Simulation summary

| crystal | space group | system | functional | remark | result | observed |
|---|---|---|---|---|---|---|
| TiPt₂Al₄(0001) | R3̄m | slab thickness = 13.8 Å | DFT-PBEsol | - | work function φ 4.36 eV | - |
| AgAlTe₂ | I4̄2d | bismuth at the silver position, 1 out of 8 | r2SCAN+rVV10 | - | calculated largest energy gap near the Fermi level 0.759 eV; calculated electronic gap between occupied and empty levels 0.759 eV | undoped AgAlTe2 (chalcopyrite, I-42d): band gap = 2.35 eV |
| YNi₅B₂ | Immm | hafnium at the yttrium position, 1 out of 4 | r2SCAN+SOC | - | average DOS within approximately ±0.4 eV of the Fermi level 0.505 states/eV per atom | - |
| ZnPb₃S₄ | Pm3̄m | - | DFT-HSE06 | - | average DOS within approximately ±0.4 eV of the Fermi level 0.101 states/eV per atom | - |
| W₂S₃Se | P2/m | - | rev-vdW-DF2 | - | atomic volume 18.6 A^3/atom | - |
| SrLaNSe | Pca21 | - | DFT-PBEsol | - | atomic volume 25.7 A^3/atom | - |
| Ti₂GeO₆ | P4₂/mnm | bismuth at the titanium position, 1 out of 8 | rev-vdW-DF2 | doubtful | total spin moment per cell 0.327 Bohr magnetons; maximum atom-resolved spin moment 0.058 Bohr magnetons | - |
| CuAu-ordered CuInS₂ | - | manganese at the copper position, 1 out of 8 | DFT-HSE06 | doubtful: the moment doesn't fit the electron count, so bands are partly filled on this k-mesh | calculated largest energy gap near the Fermi level 0.981 eV; calculated electronic gap between occupied and empty levels 0.000 eV; total spin moment per cell 4.75 Bohr magnetons; maximum atom-resolved spin moment 4.433 Bohr magnetons | undoped CuInS2 (tetragonal, I-42d): band gap = 1.5 eV (direct) |
| AgCu6In | P-6m2 | neutral Cu vacancy (site 2 of 2), 24-atom cell | HISS | - | average DOS within approximately ±0.4 eV of the Fermi level 0.208 states/eV per atom | - |
| RuCuO₄ | Pnc2 | titanium at the ruthenium position, 1 out of 4 | DFT-PBEsol | doubtful | substitution energy -4.68 eV | - |
| InSb-IV | Cmcm | sodium at the indium position (site 1 of 2), 1 out of 12 | WC | doubtful | average DOS within approximately ±0.4 eV of the Fermi level 0.366 states/eV per atom | - |
| PtAl₄Si | P4/mmm | neutral platinum on the aluminum site, relative to the pure elements, supercell of 24 atoms | DFT-r2SCAN | - | ΔE_f -0.56 eV | - |